First-principles data

Calculations on VSnSe3Te in Pm with HSE06+D3(BJ) yield a largest on-site spin moment of 1.837 Bohr magnetons. Calculations on Ta7Co6 in R-3m (+0.5% biaxial strain in the (0001) plane) with DFT (r2SCAN) yield a strain perpendicular to the (0001) plane of -0.372 %.